Calculated properties

Task: estimate the PBEsol result for InCu5Sn2 (Amm2).
Answer: lowest optical phonon at the zone centre (negative if imaginary) 56.03 cm⁻¹

Task: estimate the PBEsol result for YNi4In (F-43m).
Answer: lowest optical phonon at the zone centre (negative if imaginary) 120.8 cm⁻¹

Q: What does PET-MAD-S 1.6 (machine-learned potential) give for SiGe4C (P3m1)?
A: The lowest optical phonon at the zone centre (negative if imaginary) is 65.92 cm⁻¹.

Task: estimate the PBEsol result for GaIn4N5 (I-4m2) (with the lattice vectors of ScIn4N5).
Answer: lowest optical phonon at the zone centre (negative if imaginary) 80.51 cm⁻¹